Formula; Symmetry; System; Method; Volume [Å³ per atom]
monoclinic In2Ga3Al3N8; Cm; under uniaxial strain of +0.5% in the [001] direction; DFT (PBE); 12.4